When SiH2OCH(CH3)2 adsorbed on Si-terminated C49-TiSi2(021) (axes a < c < b) is calculated with rev-vdW-DF2, the nearest-neighbor distance from adsorbate Si to surface Si is 2.32 angstrom, the d(Si_ads–Ti_surf), shortest is 2.91 angstrom, the d(H_ads–Ti_surf), shortest is 1.95 angstrom, the internal C-C bond length of the adsorbate is 1.52 angstrom, the adsorbate C–O bond length is 1.45 angstrom and the adsorbate O–Si bond length is 1.64 angstrom.

We ran r²SCAN on an O atom (bonded to 1 In and 2 Ga; 2.23 Å from the defect) at an O vacancy holding two H (charge +2; as one H on metal and a hydroxyl; the missing O was bonded to 4 In; nearest metals In at 2.0 Å, In at 2.2 Å, In at 2.3 Å, In at 2.5 Å and Ga at 3.5 Å) in amorphous In-Ga-Zn oxide (In:Ga:Zn = 3:1:2) (remark: not checked against measurements; a learned potential made the glass; includes a lasting rearrangement of the glass; without the cell's charged background, about 0.2 eV higher per unit of positive charge; with the core hole its sign may differ) and found that its initial-state contribution to the O 1s binding energy shift from the average over O atoms in the defect-free film is 0.79 eV and its ΔEB(O 1s, initial state) with respect to the same site in the defect-free cell is 0.21 eV.